{"formula": "gaseous Cr(CO)4(CNMe)⁺", "case": "quartet, cation of: tetracarbonyl(methyl isocyanide)chromium", "xc": "PBE0-D3(BJ)//ωB97X-D3(BJ)", "remark": "a ground state's spin is unsure", "relative electronic energy of the doublet state (quartet = 0) [eV]": 0.03}
{"formula": "gaseous MnCp(C2Me2)(CO)⁻", "case": "quartet, anion of: (2-butyne)(carbonyl)(cyclopentadienyl)manganese", "xc": "ωB97M-V//ωB97X-D3(BJ)", "remark": "a ground state's spin is unsure; spin-contaminated", "relative electronic energy of the doublet state (quartet = 0) [eV]": 0.14}
{"formula": "gaseous Cr(CO)4(NH3)⁺", "case": "quartet, cation of: amminetetracarbonylchromium", "xc": "ωB97M-V//ωB97X-D3(BJ)", "remark": "a ground state's spin is unsure", "relative electronic energy of the doublet state (quartet = 0) [eV]": 0.19}